| Compound | Symmetry | Theory | Remark | Result |
|---|---|---|---|---|
| Ca2MgAgN | P4/mmm | r²SCAN | - | λ at the reflectance dip 650 nm; reflectivity at the dip 15 % |
| Na2CrMoO4 | P2/m | r²SCAN+U | - | mean Bader atomic volume of sodium 7.6 Å^3; mean Bader atomic volume of chromium 8.0 Å^3; mean Bader atomic volume of molybdenum 12.4 Å^3; mean Bader atomic volume of oxygen 13.0 Å^3 |
| CrPt12Ga3 | P4/mmm | r²SCAN | - | closest Pt–Ga contact distance 2.74 Å; closest Cr–Pt contact distance 2.75 Å; smallest platinum–platinum separation d_min 2.75 Å |
| C6H12CaN4O9S2 | P-1 | r²SCAN+rVV10 | - | closest Ca–O contact distance 2.34 Å |
| ScPt | Cmcm | r²SCAN | - | 400–700 nm absorption cross section per volume of a sphere in water in the small-particle limit 16 μm²/μm³; 700–1350 nm absorption cross section per volume of a sphere in water in the small-particle limit 7.1 μm²/μm³ |
| Ba2CaAg2S4 | C2/m | r²SCAN+rVV10 | - | ΔH_f -1.66 eV/atom |
| BaRhP | P2_13 | r²SCAN | - | electric field gradient V_zz at Ba -7.10 ×10²¹ V/m²; asymmetry parameter of the electric field gradient at Ba 0.00; Ba NQCC (absolute value) 40.5 MHz; highest-frequency Ba NQR line 20.3 MHz; electric field gradient V_zz at Rh 7.42 ×10²¹ V/m²; asymmetry parameter of the electric field gradient at Rh 0.00 |
| Fe2V4O13 | P21/c | r²SCAN+U | - | calculated minimum vertical gap between the valence and conduction bands 2.63 eV |
| C8H4F4O | P2_1/c | r²SCAN+rVV10 | - | electron occupation of the 2p subshell per carbon atom 2.5; band center ε_2p − E_VBM of occupied C states -4.68 eV; electron occupation of the 1s subshell per hydrogen atom 0.7; band center ε_1s − E_VBM of occupied H states -5.25 eV; electron occupation of the 2p subshell per oxygen atom 4.5; band center ε_2p − E_VBM of occupied O states -3.10 eV |
| Mg4In7Sn | P-1 | r²SCAN | - | imaginary dielectric function ε_2 (interband only) at 3 eV 5.0; imaginary dielectric function ε_2 (interband only) at 5 eV 1.0 |
| UHBr2 | P6_3/mmc | r²SCAN+rVV10 | - | average Bader charge of U 1.90 e; average Bader charge of H -0.60 e; average Bader charge of Br -0.65 e |
| Mn3Pd20P6 | Fm-3m | r²SCAN | - | electron occupation of the 3d subshell per manganese atom 5.3; E_F-referenced center of mass of the occupied Mn 3d partial DOS -3.69 eV; electron occupation of the 4d subshell per palladium atom 9.2; E_F-referenced center of mass of the occupied Pd 4d partial DOS -3.42 eV; electron occupation of the 3p subshell per phosphorus atom 3.5; E_F-referenced center of mass of the occupied P 3p partial DOS -5.73 eV |
| Y3Ag4Zn2 | Amm2 | r²SCAN | - | calculated electronic band gap 0.00 eV |
| K2CdSb2 | C2/m | r²SCAN+rVV10 | - | lightness in the CIE L*a*b* color space 66; CIELAB a* 1; b* value -7; C* 7 |
| hcp Ag | P63/mmc | r²SCAN | - | electron occupation of the 4d subshell per silver atom 9.9; E_F-referenced center of mass of the occupied Ag 4d partial DOS -4.75 eV |
| Ti5Mn3 | P4/mmm | r²SCAN | - | imaginary dielectric function ε_2 (interband only) at 3 eV 25; imaginary dielectric function ε_2 (interband only) at 5 eV 9.4 |
| ZrRhIn2 | Cmcm | r²SCAN | - | zirconium 4d density of states at the Fermi energy per eV per zirconium atom 0.50; rhodium 4d density of states at the Fermi energy per eV per rhodium atom 0.16; indium 5s density of states at the Fermi energy per eV per indium atom 0.019; indium 5p density of states at the Fermi energy per eV per indium atom 0.14 |
| Pd12Pt3Zn | P4/mmm | r²SCAN | - | magnetic polarization J 0.19 T; spin polarization at E_F -32 % |
| Mg3Ni5O8 | R-3m | r²SCAN+U | - | magnetic polarization J 0.47 T |
| Cs6TaP4 | P6_3mc | r²SCAN+rVV10 | - | magnetic polarization J 0.024 T; spin polarization at E_F -78 % |
| SrAlF5 | C2/c | r²SCAN | - | convex hull distance ΔE_hull 46 meV atom⁻¹; cohesion energy 5.41 eV/atom; D_calc 3.41 g cm⁻³ |
| AgBi2NbO6 | P2_1/c | r²SCAN | - | electric field gradient V_zz at Ag 18.2 ×10²¹ V/m²; asymmetry parameter of the electric field gradient at Ag 0.96; electric field gradient V_zz at Bi -46.3 ×10²¹ V/m²; asymmetry parameter of the electric field gradient at Bi 0.26; Bi NQCC (absolute value) 472 MHz; highest-frequency Bi NQR line 78.2 MHz |
| La3Co7B2 | C2/m | r²SCAN | - | density of states at the Fermi level 0.57 per eV per atom |
| Ra2La2NiW2O12 | R-3m | r²SCAN+U | - | modulus of the Ni atomic spin moment with SO coupling 1.70 μB; net spin magnetic moment including spin–orbit interaction 2.00 μB per formula unit |
| Ba2MgZn | P4/mmm | r²SCAN | - | R(450 nm) 53 %; R(550 nm) 62 %; R(633 nm) 49 %; R(650 nm) 47 % |
| ZrCuSiP | P4/nmm | r²SCAN | - | imaginary dielectric function ε_2 (interband only) at 0.5 eV 33; imaginary dielectric function ε_2 (interband only) at 0.75 eV 33; imaginary dielectric function ε_2 (interband only) at 1 eV 25; imaginary dielectric function ε_2 (interband only) at 1.25 eV 20; imaginary dielectric function ε_2 (interband only) at 1.5 eV 20; imaginary dielectric function ε_2 (interband only) at 2 eV 20 |
| InGa2Sn4 | Cmmm | r²SCAN | - | indium 5s density of states at the Fermi energy per eV per indium atom 0.14; indium 5p density of states at the Fermi energy per eV per indium atom 0.25; gallium 4s density of states at the Fermi energy per eV per gallium atom 0.066; gallium 4p density of states at the Fermi energy per eV per gallium atom 0.31; tin 5s density of states at the Fermi energy per eV per tin atom 0.069; tin 5p density of states at the Fermi energy per eV per tin atom 0.46 |
| K2SCl6 | Fm-3m | r²SCAN+rVV10 | - | energy offset between the first and second valence bands 0.35 eV |
| Hf3V2Ga6 | Pmmn | r²SCAN | - | hafnium 5d density of states at the Fermi energy per eV per hafnium atom 0.60; vanadium 3d density of states at the Fermi energy per eV per vanadium atom 0.74; gallium 4s density of states at the Fermi energy per eV per gallium atom 0.017; gallium 4p density of states at the Fermi energy per eV per gallium atom 0.16 |
| ScHfRu2 | Fm-3m | r²SCAN | - | ΔH_f -0.76 eV/atom |
| K2Pu2SnS6 | C2/m | r²SCAN+rVV10 | - | electron effective mass along [010] 0.26 m_e; electron effective mass m_e* along the a direction 0.35 m_e; electron effective mass perpendicular to the ab plane 7.6 m_e |
| SrTa4S8 | C2/m | r²SCAN | elastically unstable | elastic constant C11 149 GPa; elastic constant C12 26.9 GPa; elastic constant C13 22.3 GPa; elastic constant C22 144 GPa; elastic constant C23 17.9 GPa; elastic constant C33 65.3 GPa |